First-principles data

gas-phase DEA reaction SbHCl2 + e⁻ → SbHCl + Cl⁻
functional: B2GP-PLYP-D3(BJ)//ωB97X-D3(BJ)
remark: not checked against measurements
thermochemical threshold energy at 0 K: -0.26 eV

aqueous Ga-P scission with HF2⁻ as the etching species (Ga(OH)2(H2O)-PH2 cluster for GaP), 3 additional explicit water molecules, 1 M etchant, pathway in which the metal first binds the incoming group
functional: ωB97M-V/SMD//B3LYP-D4
remark: this method missed its lab check; in ωB97M-V/SMD it lies below a neighboring minimum, so is no barrier from that side; includes the metal's uptake of water; the metal may hold too few waters
Gibbs energy of the third transition state relative to the separated reactants (Ga-P breaks, 25 °C): -11.2 kJ/mol

H-segregated Rh(111)/Ti(0001) coincidence interface, Γ = 1/1.00 atoms/nm², 16:13 interface supercell, twisted by 13.9°, Ti lattice strained 1.6% and 1.6%
functional: r²SCAN
remark: this method missed its lab check; an idealized interface, with no sites tried inside the Ti; the conductor would break within itself first
Rice-Wang change in the work of separation per solute atom (negative if embrittling) (solute on the Rh fracture surface): 0.16 eV
change in the work of separation per area (solute on the Rh fracture surface): 0.03 J/m²

B1 MgO, substitutional B impurity at the Mg site, charge 0, spin 1/2, about C3v symmetry, nucleus: Mg with 6 O at 2.05 to 2.38 Å, 3.89 Å from the atom with the most spin, mean of 3 alike
functional: r2SCAN on HSE06 geometries
quadrupole coupling eQVzz/h of ²⁵Mg: 7.98 MHz
net spin on the atom (in its Voronoi cell): 0.006 electrons

4-layer hexagonal (4H) form of SrHfO3, space group P31c, zero stress
functional: r2SCAN+rVV10
remark: not checked against measurements; the 4H hexagonal cell's phonons weren't tested
shortest lattice constant: 5.852 Å
middle lattice constant: 5.852 Å
longest lattice constant: 9.989 Å
volume per formula unit: 74.07 Å³
largest displacement from an ideal site: 0.93 Å

bare C54-TiSi2(001), surface Ti atom (bonded to H and 8 Si, and to Ge of the adsorbate; level with the adsorbate-free surface's top heavy atom) beside reacted GeH4 (split into GeH3 (on Si and Ti) and H (on Si and Ti)), coverage 0.64 per nm²
functional: r2SCAN on r2SCAN+rVV10 geometries
remark: the thin slab distorts; the surface is metastable, as it has a lower form; other products may be lower
Bader charge of Ti (ground state): 1.25 e
Bader charge of Ti (with the core hole, counting its charge): 0.84 e

FSG (SiOF) with 7 at.% F (modeled as Si36F8O68), one N2 molecule, one amorphous cell, at its Si7O7 ring bottleneck, nearest atom 2.2 Å from the center in the gas-free matrix, minimum penetrant–matrix distance N–O 2.55 Å
functional: transition-state theory on r2SCAN+rVV10
remark: not checked against measurements; the glass is a bond-switching model; uncertain by an order of magnitude or more; a real film may be far more permeable
log10 of the permeability in mol/(m s Pa) (that cell's, dilute gas, 25 °C): -27.3
log10 of the permeability in mol/(m s Pa) (that cell's, dilute gas, 200 °C): -22.8
log10 of the permeability in mol/(m s Pa) (that cell's, dilute gas, 400 °C): -20.5
log10 of the permeability in mol/(m s Pa) (that cell's, dilute gas, 900 °C): -18.0

anatase phase of TiO2, (100) film at -0.5% biaxial strain, space group Imma, the ideal anatase cell's axes
functional: r2SCAN+rVV10
remark: not checked against measurements
lattice constant a: 3.791 Å
lattice constant b: 3.756 Å
lattice constant c: 9.480 Å
volume per formula unit: 33.74 Å³